Calculated properties

According to DFT-PBEsol, substitutional tin on the titanium site (site 1 of 4) in rhombohedral VTi4C2N3 (space group R3m, rhombohedral) (1 out of 16) has a density of states within about 0.4 eV of the Fermi level of 0.389 states/eV per atom.
According to AM05, a neutral Ag vacancy in Fr2AgF6 (space group Fm-3m) (36-atom cell) (remark: doubtful: the average over energy may be far from the value at the Fermi level itself, and can even change the other way) has a density of states within about 0.4 eV of the Fermi level of 1.608 states/eV per atom.
At the MS-B86bl level, substitutional chlorine on the selenium site (next to 1 Mg and 3 Sc) in rhombohedral Sc4YMgSe8 (space group R3m, rhombohedral) (1 out of 16) shows a density of states within about 0.4 eV of the Fermi level of 0.526 states/eV per atom.
At the AM05 level, hexagonal Al2FeTa6 (space group P-62m, hexagonal) shows a density of states within about 0.4 eV of the Fermi level of 0.660 states/eV per atom.
According to hybrid DFT (HSE06), substitutional iron on the aluminum site in tetragonal ordered ZrIn0.5Al0.5 (space group I4/mmm, tetragonal) (1 out of 8) has a density of states within about 0.4 eV of the Fermi level of 0.554 states/eV per atom, a spin polarisation near the Fermi level of 0.26 % and a largest spin moment on one atom of 3.208 μB.
At the mBEEF level, substitutional manganese on the copper site in tetra-auricupride (CuAu) (1 out of 16) shows a density of states within about 0.4 eV of the Fermi level of 0.290 states/eV per atom, a spin polarisation near the Fermi level of -5.23 %, a net spin moment of the cell of 4.623 μB and a largest spin moment on one atom of 4.235 μB.
At the DFT (r2SCAN) level, a neutral Sr vacancy (12-fold site) in BaSr2Zn (space group P4mm) (32-atom cell) shows a density of states within about 0.4 eV of the Fermi level of 1.046 states/eV per atom.
At the r2SCAN+SOC level, substitutional platinum on the gold site in tetragonal Au2Nb3 (space group I4/mmm, tetragonal) (1 out of 10) shows a density of states within about 0.4 eV of the Fermi level of 0.658 states/eV per atom.